{"formula": "layered hexagonal (held flat) Al0.67Sc0.33N with Zn on 2.08% of the cation sites and O on 2.08% of the anion sites", "case": "stress-free, one quasi-random Al31Sc16ZnN47O cell", "xc": "r2SCAN+rVV10", "remark": "not checked against measurements", "energy relative to the wurtzite phase [meV per formula unit]": 74.1}
{"formula": "B3-type GaN with cation-site occupancies of 16.7% Mg and 16.7% Ge", "case": "relaxed lattice parameters and positions (zero stress), one Ga₃₂Mg₈Ge₈N₄₈ SQS, no configurational averaging", "xc": "GGA-PBEsol", "remark": "not checked against measurements", "energy relative to the wurtzite phase [meV per formula unit]": 0.3}
{"formula": "(Li, Si) co-doped layered hexagonal GaN with 8.33% Li and 16.7% Si on the cation sites, layers held flat", "case": "relaxed lattice parameters and positions (zero stress), one Ga₃₆Si₈Li₄N₄₈ SQS, no configurational averaging", "xc": "GGA-PBEsol", "remark": "not checked against measurements", "energy relative to the wurtzite phase [meV per formula unit]": 443.3}
{"formula": "layered hexagonal (held flat) Al0.67Sc0.33N with Ca on 8.33% of the cation sites and Ti on 8.33% of the cation sites", "case": "stress-free, one quasi-random Al24Sc16Ti4Ca4N48 cell", "xc": "r2SCAN meta-GGA", "remark": "not checked against measurements", "energy relative to the wurtzite phase [meV per formula unit]": 64.4}
{"formula": "zinc blende Al0.75Sc0.25N with Mg on 2.08% of the cation sites and Si on 2.08% of the cation sites", "case": "stress-free, one quasi-random Al34Sc12SiMgN48 cell", "xc": "r2SCAN+rVV10", "remark": "not checked against measurements", "energy relative to the wurtzite phase [meV per formula unit]": 102.2}
{"formula": "B3-type AlN with cation-site occupancies of 12.5% Mg and 12.5% Hf", "case": "relaxed lattice parameters and positions (zero stress), one Al₃₆Mg₆Hf₆N₄₈ SQS, no configurational averaging", "xc": "r2SCAN+rVV10", "remark": "not checked against measurements", "energy relative to the wurtzite phase [meV per formula unit]": 38.5}
{"formula": "layered hexagonal (held flat) Zn0.67Mg0.33O with Sn on 4.17% of the cation sites and compensating vacancies on 4.17% of the cation sites", "case": "stress-free, one quasi-random Zn28Mg16Sn2O48 cell", "xc": "GGA-PBEsol", "remark": "not checked against measurements", "energy relative to the wurtzite phase [meV per formula unit]": 19.7}
{"formula": "layered hexagonal (held flat) AlN with Sr on 8.33% of the cation sites and Zr on 8.33% of the cation sites", "case": "stress-free, one quasi-random Al40Sr4Zr4N48 cell", "xc": "r2SCAN meta-GGA", "remark": "not checked against measurements", "energy relative to the wurtzite phase [meV per formula unit]": 271.2}